Calculated properties

formula & system & method & calculated electronic band gap [eV] \\
\hline
Ca1 La2 P1 & (11-20) slab, thickness ≈ 8 Å, indices referred to the ordered cell, Ba substituted for the outermost Ca & HSE06 & 0.0 \\